First-principles data

formula, symmetry, system, method, result
Bi2BaO4, R-3m, hole transport, r2SCAN with spin–orbit coupling, "Seebeck coefficient (1e+18 cm⁻³ doping, 900 K) 774 μV/K; Seebeck coefficient (1e+19 cm⁻³ doping, 900 K) 576 μV/K; Seebeck coefficient (1e+20 cm⁻³ doping, 900 K) 377 μV/K; Seebeck coefficient (1e+21 cm⁻³ doping, 900 K) 181 μV/K"
diindium triselenide, Cc, hole transport, HSE06 with spin–orbit coupling, "Seebeck coefficient (1e+18 cm⁻³ doping, 900 K) 677 μV/K; Seebeck coefficient (1e+19 cm⁻³ doping, 900 K) 480 μV/K; Seebeck coefficient (1e+20 cm⁻³ doping, 900 K) 288 μV/K; Seebeck coefficient (1e+21 cm⁻³ doping, 900 K) 123 μV/K"
ordered Hg0.5Cd0.5Te, I-42d, hole transport, HSE06 with spin–orbit coupling, "Seebeck coefficient (1e+18 cm⁻³ doping, 900 K) 27 μV/K; Seebeck coefficient (1e+19 cm⁻³ doping, 900 K) 378 μV/K; Seebeck coefficient (1e+20 cm⁻³ doping, 900 K) 210 μV/K; Seebeck coefficient (1e+21 cm⁻³ doping, 900 K) 81 μV/K"
ordered Mg0.75Zn0.25O, Cm, negative charge carriers (e⁻), r2SCAN with spin–orbit coupling, "Seebeck coefficient (1e+18 cm⁻³ doping, 900 K) -496 μV/K; Seebeck coefficient (1e+19 cm⁻³ doping, 900 K) -301 μV/K; Seebeck coefficient (1e+20 cm⁻³ doping, 900 K) -127 μV/K"